yttrium scandium nitride Y3Sc5N8 (Cmm2) / LDA / GH 151.1 GPa / isotropic Young's modulus in the Voigt–Reuss–Hill (VRH) scheme 363.9 GPa / Poisson's ratio (Hill) 0.204
Ba2ZrTiO6 (P4/mmm) / r²SCAN / GH 109.2 GPa / isotropic Young's modulus in the Voigt–Reuss–Hill (VRH) scheme 270.6 GPa / elastic modulus C11 321.4 GPa / elastic modulus C12 102.3 GPa / elastic modulus C13 97.37 GPa / elastic modulus C33 316.8 GPa
cubic perovskite CsHgF3 (Pm-3m) / PW91 / GH 16.94 GPa / isotropic Young's modulus in the Voigt–Reuss–Hill (VRH) scheme 46.03 GPa / elastic modulus C11 93.86 GPa / elastic modulus C12 34.28 GPa / elastic modulus C44 11.40 GPa
In4Sb3As (P-43m) / PBEsol (remark: doubtful) / GH 13.29 GPa / isotropic Young's modulus in the Voigt–Reuss–Hill (VRH) scheme 36.32 GPa / elastic modulus C11 59.48 GPa / elastic modulus C12 38.09 GPa / elastic modulus C44 15.37 GPa / Poisson's ratio (Hill) 0.366
Zn4SO3 (P-43m) / PBEsol+D3 / GH 39.63 GPa / isotropic Young's modulus in the Voigt–Reuss–Hill (VRH) scheme 108.4 GPa / mixing enthalpy with respect to F-43m ZnO and F-43m ZnS 74.73 meV per atom / Poisson's ratio (Hill) 0.368 / longitudinal sound speed in the polycrystalline material 5.950 km s⁻¹ / polycrystalline transverse sound velocity 2.722 km s⁻¹
In2Ga2PAs3 (Pmm2) / PET-OMat-S (machine-learned potential) / GH 31.19 GPa / isotropic Young's modulus in the Voigt–Reuss–Hill (VRH) scheme 78.74 GPa / Poisson's ratio (Hill) 0.262 / empirical Vickers hardness estimate 4.709 GPa / longitudinal sound speed in the polycrystalline material 4.392 km s⁻¹ / polycrystalline transverse sound velocity 2.493 km s⁻¹
PbCdSSe (P3m1) / PET-MAD-S 1.6 (machine-learned potential) / GH 21.90 GPa / isotropic Young's modulus in the Voigt–Reuss–Hill (VRH) scheme 58.56 GPa / elastic modulus C11 89.48 GPa / elastic modulus C12 41.34 GPa / elastic modulus C13 40.29 GPa / elastic modulus C33 120.7 GPa
nickel iridium silicide NiIrSi2 (Pmn2_1) / PET-OMat-S (machine-learned potential) / GH 83.43 GPa / isotropic Young's modulus in the Voigt–Reuss–Hill (VRH) scheme 217.7 GPa / Poisson's ratio (Hill) 0.305 / longitudinal sound speed in the polycrystalline material 5.617 km s⁻¹ / polycrystalline transverse sound velocity 2.977 km s⁻¹ / θD from the mean sound velocity 415.6 K
AlInP2 (P-4m2) / SevenNet-0 (machine-learned potential) / GH 30.94 GPa / isotropic Young's modulus in the Voigt–Reuss–Hill (VRH) scheme 81.08 GPa / mixing enthalpy with respect to F-43m AlP and F-43m InP 8.983 meV per atom / Poisson's ratio (Hill) 0.310 / longitudinal sound speed in the polycrystalline material 5.582 km s⁻¹ / polycrystalline transverse sound velocity 2.929 km s⁻¹
Si5GeN8 (Pm) / PET-OMat-S+D3(BJ) (machine-learned potential) / GH 108.4 GPa / isotropic Young's modulus in the Voigt–Reuss–Hill (VRH) scheme 280.6 GPa / mixing enthalpy with respect to P63/m Ge3N4 and P63/m Si3N4 10.83 meV per atom
titanium vanadium silicide TiVSi4 (Amm2) / MACE-MPA-0 (machine-learned potential) / GH 89.12 GPa / isotropic Young's modulus in the Voigt–Reuss–Hill (VRH) scheme 216.4 GPa
nickel ruthenium silicide NiRu3Si8 (Pm-3m) / PET-OMat-S (machine-learned potential) / GH 50.69 GPa / isotropic Young's modulus in the Voigt–Reuss–Hill (VRH) scheme 137.6 GPa / highest Γ-point phonon frequency of the simulation cell 364.1 cm^-1 / mixing enthalpy with respect to Fm-3m NiSi2 and Fm-3m RuSi2 -19.09 meV per atom
SnPb3CGe3 (Amm2) / MACE-MPA-0 (machine-learned potential) / GH 17.10 GPa / isotropic Young's modulus in the Voigt–Reuss–Hill (VRH) scheme 46.05 GPa / highest Γ-point phonon frequency of the simulation cell 381.8 cm^-1 / Poisson's ratio (Hill) 0.347 / longitudinal sound speed in the polycrystalline material 3.162 km s⁻¹ / polycrystalline transverse sound velocity 1.531 km s⁻¹
yttrium silver lead silicide Y3Ag3PbSi2 (P-6) / PET-MAD-S 1.6 (machine-learned potential) / GH 45.01 GPa / isotropic Young's modulus in the Voigt–Reuss–Hill (VRH) scheme 114.7 GPa / highest Γ-point phonon frequency of the simulation cell 273.1 cm^-1 / mixing enthalpy with respect to P-62m YAgPb and P-62m YAgSi 22.2 meV per atom / Poisson's ratio (Hill) 0.274 / longitudinal sound speed in the polycrystalline material 4.437 km s⁻¹
lithium indium telluride LiInTe2 (P3m1) / PET-OMat-S+D3(BJ) (machine-learned potential) / GH 9.42 GPa / isotropic Young's modulus in the Voigt–Reuss–Hill (VRH) scheme 25.17 GPa / elastic modulus C11 44.58 GPa / elastic modulus C12 26.96 GPa / elastic modulus C13 12.17 GPa / elastic modulus C33 42.00 GPa
Sn2GeSi3N8 (Pm) / PET-OMat-S (machine-learned potential) / GH 70.57 GPa / isotropic Young's modulus in the Voigt–Reuss–Hill (VRH) scheme 186.2 GPa